According to DD-RSH-CAM, interstitial Co in Dy2O3 (Ia-3) has a minimum Co–O interatomic distance in charge state +5 of 1.83 Å, a minimum Co–O interatomic distance in charge state +3 of 1.90 Å, a minimum Co–O interatomic distance in charge state +2 of 1.93 Å, a minimum Co–O interatomic distance in charge state +1 of 2.25 Å, a minimum Co–O interatomic distance in charge state 0 of 1.96 Å and a minimum Co–O interatomic distance in charge state -1 of 1.84 Å.
According to r²SCAN on r²SCAN+rVV10 geometries, a C atom (in C9H17N2Zr; bonded to H, 2 C and Zr; one of 5 alike) of the adsorbed product of the step ZrCp(NMe2)3 → Zr(C5H5)(NMe2)2* + NMe2* on clean TiN(100) (coverage 0.86 × 10¹⁴ cm⁻²) (remark: the program warned about the relaxation's electronic state; the product may have lower forms) has a ground-state Bader charge of C of -0.21 e, a Bader charge on core-ionised C, counting the hole's positive charge of -1.32 e, an adsorbate's uptake of Bader electrons in response to core ionisation (overstates the charge transfer) of 0.88 and a range of initial-state C 1s core-level shifts among like atoms (max − min) of 0.08 eV.